First-principles data

A ruthenium substitutional on gallium in gallium arsenide (ground-state configuration in each charge state) was studied in HSE06, where its thermodynamic transition level ε(+1/0) relative to the valence band maximum at a hydrostatic volumetric strain of -1.5% equals 0.662 eV, its thermodynamic transition level ε(+1/0) relative to the valence band maximum at a hydrostatic volumetric strain of +1.5% equals 0.669 eV, its (+1/0) transition level above the valence band maximum under -2% biaxial (001) in-plane strain, for the lowest-energy orientation equals 0.490 eV, its (+1/0) transition level above the valence band maximum under +2% biaxial (001) in-plane strain, for the lowest-energy orientation equals 0.467 eV, its thermodynamic transition level (+1/0) relative to the valence band maximum, uniaxial stress along [110] giving -1% strain, energetically preferred orientation equals 0.588 eV and its thermodynamic transition level (+1/0) relative to the valence band maximum, uniaxial stress along [110] giving +1% strain, energetically preferred orientation equals 0.583 eV.
Within HSE06, the complex formed by a beryllium substitutional on indium and a phosphorus-on-indium antisite defect in indium phosphide (ground-state configuration in each charge state) is found to have a thermodynamic transition level ε(+1/0) relative to the valence band maximum at a hydrostatic volumetric strain of -1.5% of 1.155 eV, a thermodynamic transition level ε(+1/0) relative to the valence band maximum at a hydrostatic volumetric strain of +1.5% of 1.124 eV, a (+1/0) transition level above the valence band maximum under -2% biaxial (001) in-plane strain, for the lowest-energy orientation of 1.084 eV, a (+1/0) transition level above the valence band maximum under +2% biaxial (001) in-plane strain, for the lowest-energy orientation of 0.978 eV, a thermodynamic transition level (+1/0) relative to the valence band maximum, uniaxial stress along [110] giving -1% strain, energetically preferred orientation of 1.067 eV and a thermodynamic transition level (+1/0) relative to the valence band maximum, uniaxial stress along [110] giving +1% strain, energetically preferred orientation of 1.067 eV.